Relaxed structures from a DFT study of the reaction C8H20NSi* + H2 → SiMe2(nBu)(NMe2) + H* at a full inhibitor layer of butyl(dimethylamino)dimethylsilane (bound by SiMe2(nBu)(NMe2) → SiC8H20N* + ½ H2; 2.0 per nm²) on bare Mo(110)

They can include metastable forms and reference structures, such as a clean host or a free molecule. Learned potentials proposed many of the starting structures, and made any amorphous part.

A slab (C24H60Mo88N3Si3), relaxed in r2SCAN+rVV10 with the first 44 atoms held:
178
Lattice="12.9631 0 0 -6.1003 11.8623 0 0 0 30" pbc="T T F"
Mo 6.482 0 6
Mo 9.15 0.539 6
Mo 11.819 1.078 6
Mo 1.525 1.618 6
Mo 4.194 2.157 6
Mo 6.863 2.696 6
Mo 9.532 3.235 6
Mo -0.762 3.774 6
Mo 1.906 4.314 6
Mo 4.575 4.853 6
Mo 7.244 5.392 6
Mo -3.05 5.931 6
Mo -0.381 6.47 6
Mo 2.288 7.01 6
Mo 4.957 7.549 6
Mo 7.625 8.088 6
Mo -2.669 8.627 6
Mo 0 9.166 6
Mo 2.669 9.706 6
Mo 5.338 10.245 6
Mo -4.957 10.784 6
Mo -2.288 11.323 6
Mo 0 0 8.223
Mo 2.669 0.539 8.223
Mo 5.338 1.078 8.223
Mo 8.007 1.618 8.223
Mo 10.676 2.157 8.223
Mo 0.381 2.696 8.223
Mo 3.05 3.235 8.223
Mo 5.719 3.774 8.223
Mo 8.388 4.314 8.223
Mo -1.906 4.853 8.223
Mo 0.763 5.392 8.223
Mo 3.431 5.931 8.223
Mo 6.1 6.47 8.223
Mo 8.769 7.01 8.223
Mo -1.525 7.549 8.223
Mo 1.144 8.088 8.223
Mo 3.813 8.627 8.223
Mo 6.482 9.166 8.223
Mo -3.813 9.706 8.223
Mo -1.144 10.245 8.223
Mo 1.525 10.784 8.223
Mo 4.194 11.323 8.223
Mo 9.54 3.212 10.435
Mo 1.898 4.318 10.449
Mo 2.294 7.018 10.449
Mo 4.934 7.567 10.438
Mo 9.165 0.55 10.462
Mo 11.832 1.075 10.468
Mo 1.521 1.613 10.461
Mo 4.208 2.17 10.461
Mo 6.872 2.695 10.454
Mo -0.787 3.776 10.457
Mo 4.576 4.868 10.46
Mo 7.224 5.382 10.459
Mo 9.909 5.921 10.469
Mo -0.358 6.47 10.453
Mo 7.618 8.08 10.479
Mo -2.673 8.623 10.466
Mo -0.008 9.161 10.474
Mo 2.651 9.699 10.461
Mo 5.352 10.251 10.458
Mo -4.959 10.772 10.468
Mo -2.288 11.325 10.466
Mo 0.372 11.858 10.456
Mo 2.681 0.55 12.599
Mo 5.323 1.066 12.586
Mo 7.998 1.6 12.582
Mo 0.444 2.677 12.579
Mo 3.067 3.277 12.568
Mo 8.327 4.303 12.559
Mo -1.9 4.86 12.578
Mo 0.778 5.412 12.559
Mo 3.447 5.957 12.57
Mo 6.12 6.429 12.637
Mo 8.72 6.995 12.648
Mo -1.595 7.55 12.586
Mo 3.835 8.639 12.568
Mo 6.508 9.174 12.609
Mo -3.82 9.675 12.625
Mo 1.509 10.793 12.573
Mo 4.221 11.33 12.581
Mo -0.01 0.022 12.674
Mo 10.662 2.136 12.695
Mo 5.641 3.742 12.739
Mo 1.143 8.132 12.728
Mo -1.128 10.232 12.661
C 7.619 5.761 14.376
C -1.884 9.044 14.429
C 0.617 1.205 14.511
H 0.88 2.323 14.547
H 8.3 4.832 14.486
H -2.164 7.923 14.469
H 10.52 4.431 14.92
H 8.257 6.539 14.871
H -2.81 9.463 14.888
H 1.528 0.792 14.988
N 10.889 2.35 15.089
H 3.418 3.107 15.096
N 5.419 3.79 15.106
H -0.723 3.993 15.116
H 5.214 1.699 15.199
H 3.59 4.877 15.17
N 1.006 8.246 15.16
H 0.328 6.237 15.288
H 2.085 6.447 15.256
H 3.093 8.569 15.293
H 9.211 1.089 15.426
H 6.876 2.263 15.386
H 8.873 2.822 15.365
C -1.739 3.748 15.433
H 6.471 9.875 15.413
H 2.126 10.043 15.38
H 4.476 11.204 15.365
C 4.008 3.936 15.523
H 4.659 6.991 15.532
C 5.844 2.48 15.647
Si 12.163 1.204 15.722
C 9.583 2.071 15.721
Si 6.406 5.218 15.693
C 1.153 6.856 15.652
Si -0.556 9.021 15.737
C 2.166 8.999 15.693
H 0.282 11.378 15.882
H 4.098 0.033 16.152
C 5.203 11.453 16.153
C 5.302 6.58 16.312
C 6.094 10.233 16.384
H -1.843 3.936 16.51
C -0.254 10.686 16.541
H 3.907 3.881 16.618
H 5.961 7.388 16.637
H 5.714 2.444 16.734
H 1.184 6.812 16.749
H -1.437 6.91 16.743
H 8.344 8.658 16.736
H 9.646 2.135 16.818
H 2.205 8.943 16.792
H 5.474 9.423 16.784
H -4.975 11.152 16.842
H 9.27 5.491 16.93
H 7.698 3.556 17.024
C -1.594 11.302 16.98
C -1.2 7.91 17.115
H 4.614 11.652 17.06
H 0.311 2.921 17.177
C 7.334 4.569 17.209
H 4.701 6.268 17.169
H -2.347 10.527 17.171
C -0.224 1.982 17.344
C 7.281 10.457 17.312
H 0.382 10.524 17.421
H -2.13 8.326 17.51
C 7.999 9.16 17.646
H 3.044 1.686 17.711
C 8.511 5.402 17.718
H 0.461 1.309 17.861
H 8.198 6.426 17.944
H -1.055 2.186 18.026
H 6.591 4.463 18.013
H -0.506 7.802 17.952
H 5.449 0.998 18.131
C 4.618 0.294 18.239
H 7.328 8.475 18.172
H 6.944 10.937 18.239
H -4.098 9.328 18.291
C 3.33 1.043 18.548
H 2.507 0.343 18.715
H 9.412 3.744 18.744
H -1.789 5.511 18.71
C 9.146 4.786 18.963
H -1.214 11.509 19.082
H 3.422 1.669 19.438
C -2.587 5.534 19.455
H -2.817 6.584 19.651
H 8.392 4.742 19.757
H -2.196 5.098 20.377

A slab (C24H62Mo88N3Si3), relaxed in r2SCAN+rVV10 with the first 44 atoms held:
180
Lattice="12.9631 0 0 -6.1003 11.8623 0 0 0 30" pbc="T T F"
Mo 6.482 0 6
Mo 9.15 0.539 6
Mo 11.819 1.078 6
Mo 1.525 1.618 6
Mo 4.194 2.157 6
Mo 6.863 2.696 6
Mo 9.532 3.235 6
Mo -0.762 3.774 6
Mo 1.906 4.314 6
Mo 4.575 4.853 6
Mo 7.244 5.392 6
Mo -3.05 5.931 6
Mo -0.381 6.47 6
Mo 2.288 7.01 6
Mo 4.957 7.549 6
Mo 7.625 8.088 6
Mo -2.669 8.627 6
Mo 0 9.166 6
Mo 2.669 9.706 6
Mo 5.338 10.245 6
Mo -4.957 10.784 6
Mo -2.288 11.323 6
Mo 0 0 8.223
Mo 2.669 0.539 8.223
Mo 5.338 1.078 8.223
Mo 8.007 1.618 8.223
Mo 10.676 2.157 8.223
Mo 0.381 2.696 8.223
Mo 3.05 3.235 8.223
Mo 5.719 3.774 8.223
Mo 8.388 4.314 8.223
Mo -1.906 4.853 8.223
Mo 0.763 5.392 8.223
Mo 3.431 5.931 8.223
Mo 6.1 6.47 8.223
Mo 8.769 7.01 8.223
Mo -1.525 7.549 8.223
Mo 1.144 8.088 8.223
Mo 3.813 8.627 8.223
Mo 6.482 9.166 8.223
Mo -3.813 9.706 8.223
Mo -1.144 10.245 8.223
Mo 1.525 10.784 8.223
Mo 4.194 11.323 8.223
Mo 6.479 0.006 10.442
Mo 9.544 3.219 10.435
Mo 1.894 4.313 10.446
Mo 4.932 7.562 10.433
Mo 5.347 10.245 10.448
Mo 9.168 0.552 10.457
Mo 11.835 1.074 10.476
Mo 1.522 1.622 10.46
Mo 4.206 2.178 10.453
Mo 6.874 2.698 10.453
Mo -0.788 3.776 10.466
Mo 4.576 4.864 10.463
Mo 7.227 5.382 10.458
Mo -3.046 5.929 10.485
Mo -0.368 6.469 10.465
Mo 2.287 7.009 10.454
Mo 7.618 8.066 10.475
Mo -2.669 8.61 10.479
Mo -0.008 9.154 10.47
Mo 2.645 9.697 10.455
Mo -4.954 10.769 10.477
Mo -2.291 11.336 10.46
Mo 2.735 0.513 12.614
Mo 5.353 1.057 12.584
Mo 8.008 1.604 12.579
Mo 0.448 2.677 12.599
Mo 3.052 3.236 12.581
Mo 8.329 4.331 12.558
Mo -1.902 4.883 12.593
Mo 0.757 5.393 12.568
Mo 3.447 5.932 12.559
Mo 6.104 6.395 12.642
Mo 3.838 8.626 12.564
Mo 6.448 9.161 12.614
Mo -3.886 9.733 12.629
Mo -1.077 10.258 12.59
Mo 1.545 10.793 12.568
Mo 4.205 11.325 12.574
Mo 12.898 0.063 12.67
Mo 10.635 2.159 12.689
Mo 5.655 3.714 12.735
Mo 8.731 7.019 12.682
Mo -1.559 7.604 12.681
Mo 1.166 8.081 12.722
H 8.03 8.624 13.769
H -3.668 11.062 13.929
C 7.555 5.709 14.399
H 8.263 4.804 14.498
C -1.587 8.993 14.501
H -1.462 10.126 14.541
C 0.463 1.26 14.553
H 0.732 2.367 14.621
H 10.406 4.424 14.944
H 8.18 6.499 14.895
H -2.603 8.893 14.919
H 1.369 0.815 14.994
H 3.387 2.98 15.01
N 10.758 2.339 15.099
N 5.379 3.682 15.103
H 3.546 4.755 15.108
H 5.153 1.59 15.219
H -0.849 3.974 15.181
H 2.544 6.408 15.172
N 1.24 8.041 15.168
H 3.28 8.601 15.166
H 8.734 2.802 15.325
H 0.834 5.954 15.261
H 6.352 9.867 15.339
H 4.363 11.186 15.317
H 9.082 1.068 15.379
H 6.818 2.141 15.425
H 2.16 9.95 15.352
C -1.873 3.729 15.468
C 3.955 3.815 15.465
H 4.671 6.957 15.52
C 1.581 6.674 15.609
C 2.338 8.914 15.638
Si 12.018 1.197 15.749
C 9.439 2.051 15.691
C 5.785 2.372 15.665
Si 6.346 5.124 15.705
Si -0.386 8.544 15.823
C 5.079 11.419 16.121
H -1.331 6.283 16.22
C 5.233 6.478 16.323
C 5.981 10.2 16.322
H -1.925 11.126 16.394
H -2.002 3.903 16.545
H 0.492 10.787 16.456
H 3.804 3.743 16.554
H 8.196 8.587 16.63
H 1.663 6.608 16.704
H 2.467 8.846 16.729
H 5.371 9.374 16.704
H 9.471 2.104 16.791
H 5.635 2.349 16.751
C -1.11 7.153 16.841
H 5.888 7.242 16.75
H -5.073 11.092 16.778
C -0.143 10.04 16.949
H 4.475 11.581 17.026
H 7.626 3.47 17.068
H 9.173 5.424 17.054
H 4.553 6.141 17.109
C 7.239 4.476 17.24
C 7.178 10.4 17.244
H 0.104 2.89 17.275
H -2.061 7.501 17.257
C -1.478 10.703 17.303
C -0.394 1.925 17.403
H 3.164 1.196 17.543
C 7.88 9.087 17.552
H -0.478 6.84 17.675
H -2.197 9.957 17.663
C 8.376 5.329 17.802
H 0.323 1.254 17.879
H 0.384 9.743 17.865
H 6.465 4.354 18.013
H 8.036 6.35 18.004
H 5.56 0.619 18.058
H 11.74 2.065 18.103
H 7.208 8.412 18.089
H -4.199 9.231 18.177
H 6.854 10.869 18.181
C -1.358 11.81 18.345
C 3.449 0.737 18.495
H 2.626 0.085 18.799
H 9.244 3.692 18.888
H -1.985 5.476 18.938
C 8.951 4.731 19.084
H 3.536 1.532 19.239
H -1.066 11.376 19.308
C -2.823 5.501 19.637
H 8.154 4.68 19.835
H -3.078 6.551 19.805
H -2.481 5.084 20.586

A slab (C24H60Mo88N3Si3), relaxed in r2SCAN+rVV10 with the first 44 atoms held:
178
Lattice="12.9631 0 0 -6.1003 11.8623 0 0 0 30" pbc="T T F"
Mo 6.482 0 6
Mo 9.15 0.539 6
Mo 11.819 1.078 6
Mo 1.525 1.618 6
Mo 4.194 2.157 6
Mo 6.863 2.696 6
Mo 9.532 3.235 6
Mo -0.762 3.774 6
Mo 1.906 4.314 6
Mo 4.575 4.853 6
Mo 7.244 5.392 6
Mo -3.05 5.931 6
Mo -0.381 6.47 6
Mo 2.288 7.01 6
Mo 4.957 7.549 6
Mo 7.625 8.088 6
Mo -2.669 8.627 6
Mo 0 9.166 6
Mo 2.669 9.706 6
Mo 5.338 10.245 6
Mo -4.957 10.784 6
Mo -2.288 11.323 6
Mo 0 0 8.223
Mo 2.669 0.539 8.223
Mo 5.338 1.078 8.223
Mo 8.007 1.618 8.223
Mo 10.676 2.157 8.223
Mo 0.381 2.696 8.223
Mo 3.05 3.235 8.223
Mo 5.719 3.774 8.223
Mo 8.388 4.314 8.223
Mo -1.906 4.853 8.223
Mo 0.763 5.392 8.223
Mo 3.431 5.931 8.223
Mo 6.1 6.47 8.223
Mo 8.769 7.01 8.223
Mo -1.525 7.549 8.223
Mo 1.144 8.088 8.223
Mo 3.813 8.627 8.223
Mo 6.482 9.166 8.223
Mo -3.813 9.706 8.223
Mo -1.144 10.245 8.223
Mo 1.525 10.784 8.223
Mo 4.194 11.323 8.223
Mo 9.54 3.214 10.434
Mo 1.898 4.319 10.448
Mo 2.294 7.017 10.449
Mo 4.934 7.566 10.438
Mo 9.164 0.55 10.462
Mo 11.831 1.075 10.467
Mo 1.521 1.614 10.462
Mo 4.208 2.169 10.462
Mo 6.871 2.695 10.455
Mo -0.787 3.776 10.457
Mo 4.576 4.868 10.461
Mo 7.224 5.381 10.46
Mo 9.909 5.922 10.469
Mo -0.359 6.47 10.454
Mo 7.617 8.079 10.479
Mo -2.673 8.624 10.466
Mo -0.009 9.161 10.474
Mo 2.65 9.699 10.46
Mo 5.352 10.251 10.457
Mo -4.959 10.773 10.467
Mo -2.289 11.325 10.466
Mo 0.371 11.858 10.456
Mo 2.679 0.548 12.603
Mo 5.323 1.061 12.586
Mo 8 1.601 12.58
Mo 0.446 2.678 12.577
Mo 3.07 3.276 12.569
Mo 8.332 4.302 12.56
Mo -1.899 4.86 12.579
Mo 0.778 5.409 12.56
Mo 3.449 5.953 12.57
Mo 6.122 6.426 12.639
Mo 8.722 6.995 12.65
Mo -1.595 7.549 12.589
Mo 3.837 8.638 12.567
Mo 6.508 9.174 12.609
Mo -3.823 9.674 12.621
Mo 1.511 10.791 12.573
Mo 4.221 11.327 12.581
Mo -0.011 0.022 12.669
Mo 10.664 2.135 12.694
Mo 5.645 3.737 12.742
Mo 1.148 8.128 12.726
Mo -1.125 10.228 12.663
C 7.624 5.757 14.377
C -1.858 9.039 14.44
C 0.632 1.203 14.504
H 0.878 2.325 14.545
H 8.311 4.832 14.486
H -2.159 7.924 14.475
H 10.525 4.41 14.933
H 8.261 6.537 14.87
H -2.777 9.475 14.894
H 1.549 0.803 14.981
N 10.9 2.33 15.089
H 3.44 3.079 15.104
N 5.437 3.772 15.113
H -0.718 3.978 15.124
H 5.241 1.679 15.205
H 3.604 4.85 15.182
H 2.09 6.412 15.235
N 1.025 8.222 15.161
H 0.33 6.219 15.284
H 3.115 8.53 15.288
H 4.504 11.175 15.341
H 9.225 1.065 15.423
H 6.901 2.25 15.384
H 8.884 2.797 15.367
C -1.732 3.727 15.441
H 6.512 9.86 15.388
H 2.157 10.009 15.387
C 4.026 3.91 15.532
C 5.87 2.463 15.65
C 1.165 6.828 15.642
H 4.669 6.972 15.55
Si 12.178 1.185 15.714
C 9.595 2.046 15.72
Si 6.42 5.203 15.698
Si -0.532 8.999 15.746
C 2.192 8.964 15.694
H 0.315 11.353 15.906
C 5.227 11.425 16.132
H 4.13 0.011 16.161
C 5.309 6.554 16.329
C 6.126 10.21 16.359
H -1.835 3.908 16.52
H 3.927 3.851 16.627
C -0.226 10.661 16.559
H 5.744 2.424 16.738
H 1.208 6.777 16.739
H -1.426 6.889 16.742
H 5.963 7.359 16.671
H 8.376 8.635 16.73
H 9.657 2.107 16.819
H 2.235 8.901 16.793
H 5.51 9.393 16.75
H -4.948 11.131 16.829
H 9.297 5.478 16.923
H 7.723 3.543 17.022
C -1.569 11.277 16.991
H 4.634 11.614 17.038
C -1.176 7.884 17.12
H 0.329 2.891 17.177
C 7.361 4.556 17.207
H 4.702 6.228 17.178
H -2.324 10.502 17.172
C -0.21 1.954 17.341
C 7.307 10.436 17.295
H 0.403 10.493 17.442
H -2.099 8.306 17.524
C 8.025 9.14 17.637
H 3.039 1.641 17.735
C 8.54 5.388 17.713
H 0.469 1.277 17.859
H 8.228 6.411 17.942
H -1.043 2.162 18.021
H 6.622 4.453 18.016
H -0.478 7.763 17.952
H 5.448 0.982 18.152
H 7.353 8.457 18.162
H 6.963 10.916 18.219
C 4.629 0.263 18.254
H -4.075 9.311 18.284
C 3.327 0.987 18.564
H 2.513 0.273 18.71
H 9.45 3.73 18.73
H -1.76 5.503 18.716
C 9.177 4.769 18.955
H -1.195 11.478 19.094
H 3.398 1.598 19.466
C -2.563 5.521 19.456
H 8.421 4.714 19.747
H -2.798 6.57 19.652
H -2.176 5.085 20.379

A slab (C16H41Mo88N2Si2), relaxed in r2SCAN+rVV10 with the first 44 atoms held:
149
Lattice="12.9631 0 0 -6.1003 11.8623 0 0 0 30" pbc="T T F"
Mo 6.482 0 6
Mo 9.15 0.539 6
Mo 11.819 1.078 6
Mo 1.525 1.618 6
Mo 4.194 2.157 6
Mo 6.863 2.696 6
Mo 9.532 3.235 6
Mo -0.762 3.774 6
Mo 1.906 4.314 6
Mo 4.575 4.853 6
Mo 7.244 5.392 6
Mo -3.05 5.931 6
Mo -0.381 6.47 6
Mo 2.288 7.01 6
Mo 4.957 7.549 6
Mo 7.625 8.088 6
Mo -2.669 8.627 6
Mo 0 9.166 6
Mo 2.669 9.706 6
Mo 5.338 10.245 6
Mo -4.957 10.784 6
Mo -2.288 11.323 6
Mo 0 0 8.223
Mo 2.669 0.539 8.223
Mo 5.338 1.078 8.223
Mo 8.007 1.618 8.223
Mo 10.676 2.157 8.223
Mo 0.381 2.696 8.223
Mo 3.05 3.235 8.223
Mo 5.719 3.774 8.223
Mo 8.388 4.314 8.223
Mo -1.906 4.853 8.223
Mo 0.763 5.392 8.223
Mo 3.431 5.931 8.223
Mo 6.1 6.47 8.223
Mo 8.769 7.01 8.223
Mo -1.525 7.549 8.223
Mo 1.144 8.088 8.223
Mo 3.813 8.627 8.223
Mo 6.482 9.166 8.223
Mo -3.813 9.706 8.223
Mo -1.144 10.245 8.223
Mo 1.525 10.784 8.223
Mo 4.194 11.323 8.223
Mo 9.542 3.215 10.435
Mo 1.906 4.322 10.444
Mo 4.935 7.563 10.432
Mo 6.477 0.002 10.463
Mo 9.162 0.549 10.468
Mo 11.829 1.076 10.467
Mo 1.521 1.612 10.451
Mo 4.211 2.169 10.47
Mo 6.875 2.694 10.456
Mo -0.786 3.779 10.452
Mo 4.584 4.867 10.458
Mo 7.228 5.385 10.463
Mo 9.904 5.924 10.48
Mo -0.38 6.474 10.46
Mo 2.288 7.018 10.455
Mo 7.618 8.074 10.475
Mo -2.677 8.619 10.465
Mo -0.005 9.163 10.462
Mo 2.656 9.713 10.458
Mo 5.346 10.244 10.456
Mo -4.958 10.781 10.464
Mo -2.286 11.323 10.46
Mo 2.642 0.528 12.65
Mo 5.345 1.091 12.6
Mo 8.012 1.611 12.591
Mo 0.457 2.69 12.551
Mo 3.086 3.29 12.564
Mo 8.33 4.302 12.563
Mo -1.881 4.855 12.583
Mo 0.792 5.412 12.575
Mo 3.447 5.971 12.589
Mo 6.128 6.431 12.639
Mo -1.539 7.552 12.607
Mo 1.128 8.099 12.603
Mo 3.834 8.623 12.58
Mo 6.487 9.165 12.608
Mo -3.848 9.663 12.599
Mo -1.172 10.225 12.619
Mo 1.53 10.784 12.589
Mo 4.219 11.32 12.586
Mo 12.948 0.005 12.653
Mo 10.677 2.122 12.7
Mo 8.773 7.033 12.662
Mo 5.652 3.736 12.754
H -1.854 11.814 13.717
C 7.602 5.785 14.343
C 0.74 1.213 14.42
H 0.95 2.348 14.47
H 8.296 4.864 14.47
H 8.244 6.578 14.816
H 1.676 0.847 14.895
H 10.52 4.354 14.915
N 10.988 2.293 15.077
H 3.424 3.167 15.067
N 5.439 3.813 15.139
H -0.699 4.004 15.084
H 3.621 4.935 15.199
H 5.215 1.721 15.299
H 6.746 9.902 15.316
H 6.882 2.277 15.439
H 8.952 2.659 15.391
C -1.696 3.707 15.414
H 9.386 0.948 15.471
C 4.02 3.976 15.527
H 4.693 11.115 15.484
H 4.708 7.064 15.633
Si 12.324 1.195 15.685
C 9.709 1.953 15.741
C 5.856 2.509 15.712
Si 6.435 5.241 15.707
C 5.48 11.413 16.19
C 6.464 10.248 16.325
C 5.355 6.596 16.377
H -4.183 8.784 16.351
H -1.789 3.893 16.492
H 3.893 3.888 16.616
H 9.327 5.615 16.627
H -4.616 11.274 16.56
H 9.792 2.038 16.835
H 5.75 2.502 16.804
H 6.032 7.368 16.752
H 5.942 9.41 16.795
H 0.479 2.991 17.037
H 7.853 3.615 16.97
C -5.219 10.534 17.1
C 0.006 2.029 17.248
C 7.48 4.624 17.158
H 4.75 6.249 17.219
H 4.979 11.584 17.153
C -4.392 9.276 17.307
C 8.667 5.527 17.498
H 0.755 1.391 17.72
H 8.325 6.544 17.708
H -3.434 9.488 17.786
H 8.031 8.57 17.942
H -0.785 2.199 17.985
H 6.822 4.535 18.033
H -1.595 5.926 18.066
H -5.462 10.979 18.072
H 9.802 3.996 18.494
C 9.491 5.032 18.682
C -2.25 5.902 18.941
H -2.545 6.933 19.151
H 8.857 4.997 19.575
H -1.666 5.54 19.788

A molecule (C8H21NSi), relaxed in r2SCAN+rVV10:
31
C8H21NSi
Si -0.669 -0.514 -0.95
C -1.782 -1.668 0.011
H -1.8 -2.675 -0.412
H -1.479 -1.748 1.058
H -2.808 -1.292 -0.009
C -1.087 -0.637 -2.776
H -0.912 -1.647 -3.154
H -2.133 -0.388 -2.971
C 0.481 1.881 3.153
C 0.466 1.554 1.667
C -0.943 1.564 1.082
C -0.996 1.259 -0.42
H 1.495 1.876 3.556
H -0.104 1.151 3.719
H 0.05 2.866 3.345
H 0.923 0.576 1.491
H 1.081 2.281 1.123
H -1.393 2.544 1.276
H -1.559 0.841 1.63
H -2.001 1.481 -0.802
H -0.334 1.947 -0.961
C 2.055 -0.133 -1.131
N 0.976 -0.959 -0.631
C 1.382 -2.34 -0.474
H 1.733 0.904 -1.234
H 2.426 -0.472 -2.111
H 2.905 -0.146 -0.437
H 1.686 -2.805 -1.426
H 0.574 -2.936 -0.051
H 2.239 -2.41 0.208
H -0.473 0.046 -3.37

A slab (C24H60Mo88N3Si3), relaxed in r2SCAN+rVV10 with the first 44 atoms held:
178
Lattice="12.9631 0 0 -6.1003 11.8623 0 0 0 30" pbc="T T F"
Mo 6.482 0 6
Mo 9.15 0.539 6
Mo 11.819 1.078 6
Mo 1.525 1.618 6
Mo 4.194 2.157 6
Mo 6.863 2.696 6
Mo 9.532 3.235 6
Mo -0.762 3.774 6
Mo 1.906 4.314 6
Mo 4.575 4.853 6
Mo 7.244 5.392 6
Mo -3.05 5.931 6
Mo -0.381 6.47 6
Mo 2.288 7.01 6
Mo 4.957 7.549 6
Mo 7.625 8.088 6
Mo -2.669 8.627 6
Mo 0 9.166 6
Mo 2.669 9.706 6
Mo 5.338 10.245 6
Mo -4.957 10.784 6
Mo -2.288 11.323 6
Mo 0 0 8.223
Mo 2.669 0.539 8.223
Mo 5.338 1.078 8.223
Mo 8.007 1.618 8.223
Mo 10.676 2.157 8.223
Mo 0.381 2.696 8.223
Mo 3.05 3.235 8.223
Mo 5.719 3.774 8.223
Mo 8.388 4.314 8.223
Mo -1.906 4.853 8.223
Mo 0.763 5.392 8.223
Mo 3.431 5.931 8.223
Mo 6.1 6.47 8.223
Mo 8.769 7.01 8.223
Mo -1.525 7.549 8.223
Mo 1.144 8.088 8.223
Mo 3.813 8.627 8.223
Mo 6.482 9.166 8.223
Mo -3.813 9.706 8.223
Mo -1.144 10.245 8.223
Mo 1.525 10.784 8.223
Mo 4.194 11.323 8.223
Mo 9.541 3.22 10.432
Mo 1.901 4.317 10.444
Mo 2.29 7.016 10.447
Mo 4.936 7.564 10.435
Mo 9.163 0.552 10.459
Mo 11.827 1.077 10.466
Mo 1.524 1.61 10.463
Mo 4.209 2.168 10.467
Mo 6.877 2.696 10.455
Mo -0.786 3.778 10.455
Mo 4.581 4.871 10.465
Mo 7.235 5.386 10.465
Mo -3.039 5.945 10.49
Mo -0.357 6.483 10.459
Mo 7.615 8.073 10.478
Mo -2.678 8.627 10.461
Mo -0.022 9.147 10.475
Mo 2.642 9.696 10.464
Mo 5.346 10.246 10.453
Mo -4.958 10.774 10.459
Mo -2.289 11.324 10.455
Mo 0.376 11.856 10.455
Mo 2.653 0.546 12.609
Mo 5.339 1.084 12.558
Mo 8.009 1.61 12.579
Mo 0.449 2.678 12.577
Mo 3.077 3.262 12.569
Mo 8.338 4.311 12.561
Mo -1.879 4.845 12.559
Mo 0.799 5.384 12.553
Mo 3.462 5.951 12.565
Mo 6.142 6.426 12.647
Mo 3.842 8.619 12.561
Mo 6.486 9.183 12.605
Mo -3.852 9.706 12.576
Mo -1.182 10.231 12.613
Mo 1.544 10.791 12.552
Mo 4.216 11.324 12.58
Mo 12.936 0.014 12.66
Mo 10.67 2.13 12.69
Mo 5.656 3.734 12.741
Mo 8.753 7.041 12.661
Mo -1.549 7.553 12.743
Mo 1.117 8.093 12.734
C 7.612 5.758 14.392
C 0.635 1.178 14.487
H 0.855 2.305 14.544
H 8.332 4.858 14.488
H -0.748 10.869 14.602
H 10.517 4.358 14.946
H 8.212 6.548 14.904
H 1.556 0.788 14.965
C -1.809 7.489 14.951
N 10.902 2.288 15.085
H 3.452 3.014 15.086
N 5.443 3.72 15.119
H -0.722 3.941 15.133
N 1.12 8.083 15.128
H 5.247 1.627 15.207
H 3.604 4.783 15.194
H 2.375 6.399 15.17
H 0.646 6.016 15.256
H -2.777 7.879 15.294
H 3.157 8.627 15.293
H 2.041 9.988 15.327
H 4.459 11.152 15.31
H 9.218 1.027 15.389
H 6.909 2.196 15.383
H 8.888 2.763 15.357
H -1.698 6.481 15.374
H 6.408 9.762 15.354
C -1.734 3.681 15.451
C 4.03 3.842 15.532
C 1.42 6.713 15.597
H 4.683 6.947 15.561
C -0.752 10.418 15.626
Si 12.174 1.128 15.694
C 9.592 2.002 15.704
C 5.879 2.409 15.652
Si 6.416 5.159 15.704
Si -0.532 8.555 15.742
C 2.181 8.96 15.665
H -2.406 11.788 15.772
H 0.161 10.872 16.035
C 5.192 11.378 16.1
C 5.291 6.494 16.346
C 6.05 10.135 16.327
C -1.967 10.986 16.382
H -1.837 3.851 16.532
H -2.76 10.235 16.477
H 3.924 3.765 16.626
H 5.756 2.367 16.742
H 1.491 6.667 16.693
H 5.938 7.28 16.742
H 8.244 8.505 16.651
H 5.416 9.342 16.738
H -5.004 11.024 16.743
H 9.647 2.046 16.803
H 9.279 5.481 16.844
H 2.203 8.932 16.765
H 7.736 3.504 17.013
H 4.606 11.583 17.008
H 0.312 2.818 17.185
C 7.376 4.517 17.203
H 4.651 6.144 17.16
C 7.255 10.341 17.234
C -0.21 1.869 17.332
H 5.357 0.346 17.645
C -0.5 8.239 17.606
C 7.961 9.037 17.565
H 3.012 1.277 17.718
C 8.566 5.356 17.668
H 0.485 1.191 17.828
H -0.321 7.191 17.848
C -1.614 11.553 17.755
H 8.248 6.368 17.938
H -1.04 2.047 18.025
H 6.656 4.416 18.028
H -1.485 8.487 18.009
H 7.305 8.383 18.145
H 0.237 8.844 18.142
H -4.095 9.196 18.154
H 6.942 10.833 18.164
C 3.341 0.473 18.383
H -1.704 5.501 18.429
H -1.299 10.749 18.427
H 9.546 3.691 18.605
H -3.622 11.693 18.571
C 9.287 4.727 18.857
H 3.635 0.921 19.335
C -2.419 5.483 19.256
H -2.646 6.522 19.508
H 8.596 4.666 19.705
H -1.925 5.028 20.116
